amorphous InGaZnO_x (In/Ga/Zn molar ratio 1/3/2), In atom (bonded to 5 O; 3.91 Å from the defect) at an O vacancy (charge 0; the missing O was bonded to 2 In, 1 Ga and 1 Zn; nearest metals In at 1.4 Å, Ga at 1.6 Å, In at 2.5 Å, Zn at 2.6 Å and Ga at 3.7 Å) by HSE06 on r2SCAN geometries (remark: such values missed their lab check, which had only other elements; a learned potential made the glass; the sign means little, as η is near 1) -> C_Q (e²qQ/h) of ¹¹⁵In 277 MHz
amorphous InGaZnO_x (In/Ga/Zn molar ratio 1/1/4), In atom (bonded to 6 O at 2.06 to 2.27 Å), defect-free, quenched sample 3 by LAK on r2SCAN geometries (remark: such values missed their lab check, which had only other elements; a learned potential made the glass) -> C_Q (e²qQ/h) of ¹¹⁵In 205 MHz
amorphous In-Ga-Zn oxide (In:Ga:Zn = 4:1:1), In atom (bonded to 6 O at 2.05 to 2.39 Å), defect-free, quenched sample 4 by HSE06 on r2SCAN geometries (remark: such values missed their lab check, which had only other elements; a learned potential made the glass) -> C_Q (e²qQ/h) of ¹¹⁵In -238 MHz
amorphous InGaZnO_x (In/Ga/Zn molar ratio 5/1/6), In atom (bonded to 6 O at 2.08 to 2.45 Å), defect-free, quenched sample 3 by r2SCAN (remark: such values missed their lab check, which had only other elements; a learned potential made the glass) -> C_Q (e²qQ/h) of ¹¹⁵In 229 MHz, EFG tensor asymmetry 0.70
amorphous In-Ga-Zn oxide (In:Ga:Zn = 1:2:1), In atom (bonded to 4 O and 1 H; to 5 O without the defect; 1.92 Å from the defect) at an O vacancy holding one H (charge +1; as H on metal; the missing O was bonded to 1 In, 2 Ga and 1 Zn; nearest metals Ga at 1.8 Å, Ga at 2.1 Å, In at 2.2 Å, Zn at 2.4 Å and Zn at 3.6 Å) by r2SCAN (remark: such values missed their lab check, which had only other elements; a learned potential made the glass) -> C_Q (e²qQ/h) of ¹¹⁵In 320 MHz, EFG tensor asymmetry 0.81
melt-quenched amorphous InGaZnO4 (quench rate 3 K/ps), In atom (with a share of the trapped electrons; neighbours O at 2.21, 2.25, 2.28, 2.28 and 2.35 Å; nearest metal Ga at 2.81 Å; 1.78 Å from the defect) at an O vacancy (charge 0; the missing O was bonded to 2 In and 1 Ga; nearest metals Ga at 1.6 Å, In at 1.8 Å, In at 2.4 Å, Ga at 3.3 Å and Zn at 3.4 Å) by LAK on r2SCAN geometries (remark: such values missed their lab check, which had only other elements; a learned potential made the glass; the sign means little, as η is near 1) -> C_Q (e²qQ/h) of ¹¹⁵In -152 MHz, EFG tensor asymmetry 0.95
a-In-Ga-O (cation ratio In:Ga = 3:1), In atom (bonded to 6 O; 3.09 Å from the defect) at interstitial H (charge -1; as a hydroxyl; nearest metals In at 2.4 Å, In at 2.5 Å, In at 2.6 Å, Ga at 2.9 Å and In at 2.9 Å) by HSE06 on r2SCAN geometries (remark: such values missed their lab check, which had only other elements; a learned potential made the glass; it may ionize in a larger cell; metals trap two of the electrons, and in HSE06 such forms are almost never as stable as charge +1) -> C_Q (e²qQ/h) of ¹¹⁵In -457 MHz
amorphous In-Ga-Zn oxide (In:Ga:Zn = 2:1:1), In atom (bonded to 5 O and 1 H; to 6 O without the defect; 2.05 Å from the defect) at an O vacancy holding one H (charge -1; as H on metal; the missing O was bonded to 4 In; nearest metals In at 1.9 Å, In at 2.4 Å, In at 2.7 Å, In at 2.9 Å and In at 3.5 Å) by r2SCAN (remark: such values missed their lab check, which had only other elements; a learned potential made the glass; it may ionize in a larger cell; metals trap two of the electrons, and in HSE06 such forms are almost never as stable as charge +1) -> C_Q (e²qQ/h) of ¹¹⁵In -259 MHz, EFG tensor asymmetry 0.84
amorphous InGaZnO_x (In/Ga/Zn molar ratio 4/2/3), In atom (bonded to 6 O; 3.76 Å from the defect) at interstitial H (charge -1; as a hydroxyl; nearest metals In at 2.6 Å, In at 2.7 Å, In at 3.0 Å, Zn at 3.0 Å and In at 3.2 Å) by HSE06 on r2SCAN geometries (remark: such values missed their lab check, which had only other elements; a learned potential made the glass; metals trap two of the electrons, and in HSE06 such forms are almost never as stable as charge +1) -> C_Q (e²qQ/h) of ¹¹⁵In -218 MHz
amorphous InGaZnO_x (In/Ga/Zn molar ratio 2/1/2), In atom (bonded to 6 O at 2.05 to 2.31 Å), defect-free, quenched sample 1 by r2SCAN with semicore states (remark: such values missed their lab check, which had only other elements; a learned potential made the glass) -> C_Q (e²qQ/h) of ¹¹⁵In 182 MHz
amorphous InGaZnO_x (In/Ga/Zn molar ratio 3/1/2), In atom (bonded to 6 O at 2.14 to 2.31 Å), defect-free, quenched sample 1 by HSE06 on r2SCAN geometries (remark: such values missed their lab check, which had only other elements; a learned potential made the glass) -> C_Q (e²qQ/h) of ¹¹⁵In 148 MHz
amorphous InGaZnO_x (In/Ga/Zn molar ratio 2/2/1), In atom (bonded to 6 O at 2.12 to 2.33 Å), defect-free, quenched sample 2 by r2SCAN (remark: such values missed their lab check, which had only other elements; a learned potential made the glass; the sign means little, as η is near 1) -> C_Q (e²qQ/h) of ¹¹⁵In -134 MHz, EFG tensor asymmetry 0.99
a-In-Ga-O (cation ratio In:Ga = 1:1), In atom (bonded to 6 O at 2.03 to 2.47 Å), defect-free, quenched sample 3 by r2SCAN (remark: such values missed their lab check, which had only other elements; a learned potential made the glass) -> C_Q (e²qQ/h) of ¹¹⁵In 209 MHz, EFG tensor asymmetry 0.46
a-In-Zn-O (cation ratio In:Zn = 1:2), In atom (bonded to 6 O; 2.55 Å from the defect) at interstitial H (charge -1; as a hydroxyl; nearest metals Zn at 2.4 Å, Zn at 2.5 Å, In at 2.6 Å, In at 2.6 Å and In at 2.8 Å) by HSE06 on r2SCAN geometries (remark: such values missed their lab check, which had only other elements; a learned potential made the glass; it may ionize in a larger cell; metals trap two of the electrons, and in HSE06 such forms are almost never as stable as charge +1; includes a lasting rearrangement of the glass) -> C_Q (e²qQ/h) of ¹¹⁵In -146 MHz
a-In-Ga-O (cation ratio In:Ga = 2:1), In atom (bonded to 6 O at 2.14 to 2.45 Å), defect-free, quenched sample 2 by LAK on r2SCAN geometries (remark: such values missed their lab check, which had only other elements; a learned potential made the glass; the sign means little, as η is near 1) -> C_Q (e²qQ/h) of ¹¹⁵In -175 MHz
amorphous In-Ga-Zn oxide (In:Ga:Zn = 10:1:1), In atom (bonded to 5 O at 2.05 to 2.29 Å), defect-free, quenched sample 3 by r2SCAN with semicore states (remark: such values missed their lab check, which had only other elements; a learned potential made the glass; the sign means little, as η is near 1) -> C_Q (e²qQ/h) of ¹¹⁵In 301 MHz